(CH3)3CNH2* dissociation to CH3C(CH2)(CH3)NH2* + H* on PF3/Ru(0001) with 2.9 PF3 species/nm², 1.02 nm² surface supercell by optB88-vdW//rev-vdW-DF2 (remark: the same calculation in rev-vdW-DF2 missed its lab check on clean surfaces' barriers) → activation barrier from the adsorbed reactant 0.86 eV, energy of the transition state less that on the clean surface, both relative to the gas -0.17 eV
H abstraction from adsorbed HMe-amd, leaving Me-amd* and H*, on the (110) surface of Co/Si-terminated CoSi2, HMe-amd: N,N'-dimethylacetamidine, Me-amd: N,N'-dimethylacetamidinate by r2SCAN+rVV10//rev-vdW-DF2 (remark: the same calculation in rev-vdW-DF2 missed its lab check) → activation barrier from the adsorbed reactant 0.69 eV, energy of the transition state relative to the gas-phase reactant -1.43 eV
HCOOH* dissociation to CHOH* + O* on CO/Mo(110) with 10.7 CO species/nm², 1.12 nm² surface supercell by RPBE//rev-vdW-DF2 (remark: the reactant is unbound in this method, so this means little) → activation barrier from the adsorbed reactant 1.31 eV
the reaction Ru(dmbd)(CO)3* → Ru(dmbd)(CO)2* + CO* on Al-terminated RuAl(100) precovered with 22.3 Ru per nm², 1.61 nm² cell, dmbd: 2,3-dimethylbutadiene by RPBE//rev-vdW-DF2 (remark: an adsorbed state may be short-lived; it may split as it lands; the search may have missed a lower arrangement of the layer) → activation barrier from the adsorbed reactant 0.10 eV
HCO(ads) → CH(ads) + O(ads) on Al-terminated D023-ZrAl3(110) by rev-vdW-DF2 (remark: this method missed its lab check) → activation barrier from the adsorbed reactant 0.28 eV
the reaction cyclo[C(CH2)CHCHCHCH]* → cyclo[C(CH)CHCHCHCH]* + H* on Si-terminated HfSi(210) (axes b < c < a) by r2SCAN+rVV10//rev-vdW-DF2 (remark: the same calculation in rev-vdW-DF2 missed its lab check) → activation barrier from the adsorbed reactant 1.18 eV, energy of the transition state relative to the gas-phase reactant -1.45 eV
the reaction AlH(hfac)* → Al(hfac)* + H* on Al/Cu-terminated η2-CuAl(001) (axes b < c < a), hfac: hexafluoroacetylacetonate by rev-vdW-DF2 (remark: this method missed its lab check) → activation barrier from the adsorbed reactant 1.14 eV
elementary step CCHC(O)O* + * → CCHCO* + O* on Pt(111) by RPBE//rev-vdW-DF2 → activation barrier from the adsorbed reactant 1.62 eV
surface decomposition of CH3CHCHC* to CH3CCHC* + H* on the Al termination of Ni2Al3(10-11) by r2SCAN+rVV10//rev-vdW-DF2 (remark: the same calculation in rev-vdW-DF2 missed its lab check) → activation barrier from the adsorbed reactant 1.08 eV
reaction Ir(EtCp)(cod)* → Ir(cod)* + (EtCp)* on Ir(211) precovered with 7.7 NH per nm², 1.82 nm² cell, cod: 1,5-cyclooctadiene by r2SCAN+rVV10//rev-vdW-DF2 (remark: the same calculation in rev-vdW-DF2 missed its lab check on clean surfaces' barriers; an adsorbed state may be short-lived; the saddle has no imaginary mode on a rigid slab; DFT didn't follow the whole path) → activation barrier from the adsorbed reactant 1.18 eV
reaction Ti(N(CH3)2)2Cl2* → Ti(N(CH3)2)2Cl* + Cl* on Si-terminated C54-TiSi2(111) precovered with 8.8 Si per nm², 1.36 nm² surface supercell by r2SCAN+rVV10//rev-vdW-DF2 (remark: the same calculation in rev-vdW-DF2 missed its lab check on clean surfaces' barriers; DFT didn't follow the whole path) → activation barrier from the adsorbed reactant 0.72 eV, energy of the transition state relative to the gas-phase reactant -0.28 eV
the reaction AlH(CH3)2* → Al(CH3)2* + H* on Al/Sc-terminated Al3Sc(111) precovered with 4.3 N(CH3)2 per nm², 1.16 nm² cell by r2SCAN+rVV10//rev-vdW-DF2 (remark: the same calculation in rev-vdW-DF2 missed its lab check on clean surfaces' barriers) → activation barrier from the adsorbed reactant 0.13 eV, reverse activation barrier from the separately adsorbed products 0.40 eV